Simulation summary

When a Zn atom (bonded to 4 O; 3.21 Å from the defect) at an O vacancy (charge +2; the missing O was bonded to 1 Ga and 3 Zn; nearest metals Zn at 2.0 Å, Zn at 2.1 Å, Zn at 2.1 Å, Ga at 2.5 Å and Zn at 3.2 Å) in amorphous In-Ga-Zn-O (In:Ga:Zn = 1:3:6) is calculated with LAK on r2SCAN geometries (remark: such values missed their lab check; a learned potential made the glass), the ⁶⁷Zn C_Q is 19.8 MHz.